Computed values

We ran r²SCAN+rVV10 on Cs4In3AlSi2P8 (space group C2) and found that its compression modulus is 33 GPa. We ran r²SCAN+rVV10 on orthorhombic GaN2H5F2 (space group Aem2) and found that its atomic volume is 7.6 Å³ per atom.